Computed values

Pd2Pt2Ge (No. 6)
functional: r2SCAN+SOC
volume: 15.9 Å^3/atom